{"compound": "Cu2ZnGeTe3S", "space_group": "Cm", "system": "electrons", "method": "r²SCAN + spin-orbit coupling", "remark": "The undoped crystal's own electrons and holes change the coefficient by 10 μV/K or more up to 10¹⁹ per cm³ at 300 K, up to 10²⁰ at 600 K and up to 10²⁰ at 900 K, and the second set's often at heavier doping and lower temperature too. Those values hang on the overlap, and on giving electrons and holes the same relaxation time. r2SCAN can close a real gap. HSE06 gives these bands a gap of 0.41 eV", "Seebeck coefficient S at room temperature and doping concentration 1e+18 cm⁻³ [μV/K]": -2, "Seebeck coefficient S at room temperature and doping concentration 1e+19 cm⁻³ [μV/K]": -33, "Seebeck coefficient S at room temperature and doping concentration 1e+20 cm⁻³ [μV/K]": -61, "Seebeck coefficient S at room temperature and doping concentration 1e+21 cm⁻³ [μV/K]": -25}
{"compound": "HoP5", "space_group": "P21/m", "system": "p-type transport", "method": "r²SCAN + spin-orbit coupling", "remark": "The undoped crystal's own electrons and holes change the coefficient by 10 μV/K or more up to 10¹⁹ per cm³ at 600 K and up to 10²⁰ at 900 K, and the second set's often at heavier doping and lower temperature too. Those values, of which some even have their sign reversed, hang on the gap, and on giving electrons and holes the same relaxation time. r2SCAN usually makes a gap too narrow. In the DFT code and without spin-orbit coupling, HSE06 gives these bands a gap of 0.67 eV", "Seebeck coefficient S at room temperature and doping concentration 1e+18 cm⁻³ [μV/K]": 450, "Seebeck coefficient S at room temperature and doping concentration 1e+19 cm⁻³ [μV/K]": 260, "Seebeck coefficient S at room temperature and doping concentration 1e+20 cm⁻³ [μV/K]": 104, "Seebeck coefficient S at room temperature and doping concentration 1e+21 cm⁻³ [μV/K]": 52}
{"compound": "Sr3Co(CN)3", "space_group": "P63/m", "system": "holes", "method": "HSE06 + spin-orbit coupling", "Seebeck coefficient S at room temperature and doping concentration 1e+18 cm⁻³ [μV/K]": 773, "Seebeck coefficient S at room temperature and doping concentration 1e+19 cm⁻³ [μV/K]": 574, "Seebeck coefficient S at room temperature and doping concentration 1e+20 cm⁻³ [μV/K]": 375, "Seebeck coefficient S at room temperature and doping concentration 1e+21 cm⁻³ [μV/K]": 172}
{"compound": "Ba3MoO9Sc2", "space_group": "P-3m1", "system": "p-type transport", "method": "r²SCAN + spin-orbit coupling", "Seebeck coefficient S at room temperature and doping concentration 1e+18 cm⁻³ [μV/K]": 702, "Seebeck coefficient S at room temperature and doping concentration 1e+19 cm⁻³ [μV/K]": 505, "Seebeck coefficient S at room temperature and doping concentration 1e+20 cm⁻³ [μV/K]": 318, "Seebeck coefficient S at room temperature and doping concentration 1e+21 cm⁻³ [μV/K]": 161}
{"compound": "RbSc(SO4)2", "space_group": "P-3m1", "system": "electrons", "method": "r²SCAN + spin-orbit coupling", "Seebeck coefficient S at room temperature and doping concentration 1e+18 cm⁻³ [μV/K]": -578, "Seebeck coefficient S at room temperature and doping concentration 1e+19 cm⁻³ [μV/K]": -381, "Seebeck coefficient S at room temperature and doping concentration 1e+20 cm⁻³ [μV/K]": -190, "Seebeck coefficient S at room temperature and doping concentration 1e+21 cm⁻³ [μV/K]": -42}
{"compound": "C5A3 (Al6Ca5O14)", "system": "p-type transport", "method": "HSE06 + spin-orbit coupling", "remark": "The holes are so heavy that they may hop rather than move in bands, which the calculation assumes", "Seebeck coefficient S at room temperature and doping concentration 1e+18 cm⁻³ [μV/K]": 744, "Seebeck coefficient S at room temperature and doping concentration 1e+19 cm⁻³ [μV/K]": 545, "Seebeck coefficient S at room temperature and doping concentration 1e+20 cm⁻³ [μV/K]": 346, "Seebeck coefficient S at room temperature and doping concentration 1e+21 cm⁻³ [μV/K]": 147}
{"compound": "InN", "system": "p-type transport", "method": "r²SCAN + spin-orbit coupling", "remark": "The undoped crystal's own electrons and holes change the coefficient by 10 μV/K or more up to 10¹⁹ per cm³ at 300 K, up to 10²⁰ at 600 K and up to 10²⁰ at 900 K, and the second set's often at heavier doping and lower temperature too. Those values, of which some even have their sign reversed, hang on the gap, and on giving electrons and holes the same relaxation time. r2SCAN usually makes a gap too narrow. HSE06 gives these bands a gap of 0.68 eV", "Seebeck coefficient S at room temperature and doping concentration 1e+18 cm⁻³ [μV/K]": -78, "Seebeck coefficient S at room temperature and doping concentration 1e+19 cm⁻³ [μV/K]": 275, "Seebeck coefficient S at room temperature and doping concentration 1e+20 cm⁻³ [μV/K]": 229, "Seebeck coefficient S at room temperature and doping concentration 1e+21 cm⁻³ [μV/K]": 80}
{"compound": "AsS2Sb2", "space_group": "C2/m", "system": "electrons in the conduction band", "method": "HSE06 + spin-orbit coupling", "Seebeck coefficient S at room temperature and doping concentration 1e+18 cm⁻³ [μV/K]": -382, "Seebeck coefficient S at room temperature and doping concentration 1e+19 cm⁻³ [μV/K]": -196, "Seebeck coefficient S at room temperature and doping concentration 1e+20 cm⁻³ [μV/K]": -66, "Seebeck coefficient S at room temperature and doping concentration 1e+21 cm⁻³ [μV/K]": -39}
{"compound": "C6Cd2N6Ru", "space_group": "P-31m", "system": "electrons in the conduction band", "method": "r²SCAN + spin-orbit coupling", "Seebeck coefficient S at room temperature and doping concentration 1e+18 cm⁻³ [μV/K]": -465, "Seebeck coefficient S at room temperature and doping concentration 1e+19 cm⁻³ [μV/K]": -271, "Seebeck coefficient S at room temperature and doping concentration 1e+20 cm⁻³ [μV/K]": -106, "Seebeck coefficient S at room temperature and doping concentration 1e+21 cm⁻³ [μV/K]": -67}
{"compound": "Pb6Se5", "space_group": "C2/m", "system": "p-type transport", "method": "r²SCAN + spin-orbit coupling", "remark": "The undoped crystal's own electrons and holes change the coefficient by 10 μV/K or more up to 10²⁰ per cm³ at 300 K, up to 10²¹ at 600 K and up to 10²¹ at 900 K, and the second set's often at heavier doping and lower temperature too. Those values, of which some even have their sign reversed, hang on the overlap, and on giving electrons and holes the same relaxation time. r2SCAN can close a real gap. HSE06 gives these bands no gap", "Seebeck coefficient S at room temperature and doping concentration 1e+18 cm⁻³ [μV/K]": -15, "Seebeck coefficient S at room temperature and doping concentration 1e+19 cm⁻³ [μV/K]": -14, "Seebeck coefficient S at room temperature and doping concentration 1e+20 cm⁻³ [μV/K]": -5, "Seebeck coefficient S at room temperature and doping concentration 1e+21 cm⁻³ [μV/K]": 26}
{"compound": "BaCl4Zn", "space_group": "Pbcn", "system": "p-type transport", "method": "r²SCAN + spin-orbit coupling", "Seebeck coefficient S at room temperature and doping concentration 1e+18 cm⁻³ [μV/K]": 605, "Seebeck coefficient S at room temperature and doping concentration 1e+19 cm⁻³ [μV/K]": 408, "Seebeck coefficient S at room temperature and doping concentration 1e+20 cm⁻³ [μV/K]": 222, "Seebeck coefficient S at room temperature and doping concentration 1e+21 cm⁻³ [μV/K]": 95}
{"compound": "C10H12N2O4Zn", "space_group": "P2/c", "system": "electrons in the conduction band", "method": "r²SCAN + spin-orbit coupling", "remark": "The electrons are so heavy that they may hop rather than move in bands, which the calculation assumes", "Seebeck coefficient S at room temperature and doping concentration 1e+18 cm⁻³ [μV/K]": -704, "Seebeck coefficient S at room temperature and doping concentration 1e+19 cm⁻³ [μV/K]": -506, "Seebeck coefficient S at room temperature and doping concentration 1e+20 cm⁻³ [μV/K]": -308, "Seebeck coefficient S at room temperature and doping concentration 1e+21 cm⁻³ [μV/K]": -117}